[GFN1-xTB (tight binding)] NbW2MoSe8 (Pmm2), -0.75% biaxial strain in the (010) plane: energy relative to the unstrained cell = 1.034 meV/atom, mean in-plane stress, positive in tension = -1.266 GPa